Computed values

InGaPSb (Pmm2, No. 25) | DFT-PBE (remark: doubtful: it includes the strain energy of another functional's geometry) | excess enthalpy over a mechanical mixture of P-4m2 In2PSb and P-4m2 Ga2PSb 15.00 meV per atom